Simulation summary

rhombohedral Ag3Ru4 (R-3m, no. 166), -2% biaxial strain in the (0001) plane by r²SCAN -> strain normal to the (0001) plane 1.369 %